First-principles data

CsCl-type iron monoaluminide
functional: PBEsol
remark: without LO-TO splitting
highest phonon wavenumber at q = 0 (without LO–TO splitting): 358 cm⁻¹